Calculated properties

Q: What does BEEF-vdW give for a (0001) thin film of Co3Ti (approximately 8 Å thick, with Mn on the outermost Ti sites)?
A: The density of states within about 0.2 eV of the Fermi level is 1.224 states/eV per atom, the spin polarisation near the Fermi level is -30.87 % and the largest spin moment on one atom is 2.586 μB.

Task: estimate the r²SCAN result for P substituting for Se (site 1 of 7) in Cd5Zn2Se7 in Cm (1 in 21).
Answer: lattice constant a 7.301 Å, lattice constant b 4.214 Å, lattice constant c 24.56 Å, mean distance from the doped site to its 4 nearest neighbours 2.496 Å and change in volume per atom -0.698 %

Q: What does r²SCAN give for a (0001) thin film of Co2Se3 (dicobalt triselenide) (film thickness ~10 Å) (remark: doubtful: the cells may differ in a second way, such as a distortion that only some of them made, so their differences needn't come from the stated change)?
A: The density of states within about 0.2 eV of the Fermi level is 0.512 states/eV per atom.

Task: estimate the HSE06 result for a neutral Bi-on-Ag antisite in Ag4InBi in F-43m (24-atom cell, from the pure elements) (remark: doubtful: it includes the strain energy of another functional's geometry).
Answer: formation energy 0.7 eV